DFT results

Within DFT (LDA), wolframite-type ScTaO4 [P2/c] (remark: doubtful: it includes the strain energy of another functional's geometry) is found to have a formation energy from the elements of -3.58 eV/atom. Within MACE-MPA-0 (machine-learned potential), Mg2Sn2Se3Te [Cm, no. 8] is found to have a formation energy from the elements of -0.71 eV/atom. Within WC, rhombohedral trinickel diselenide is found to have a DOS within ~0.2 eV of EF of 0.448 states/eV per atom. LiZrIrGe [F-43m, no. 216] was studied in PET-MAD-S 1.6 (machine-learned potential), where its formation energy from the elements equals -0.71 eV/atom.